β-Si3N4, substitutional carbon impurity at the nitrogen site (site 1 of 2), with 12.5% carbon / DFT-PBEsol / lattice constant a 7.763 Å / lattice constant c 2.884 Å / mean distance from the doped site to its 3 nearest neighbours 1.837 Å / change in volume per atom 2.642 %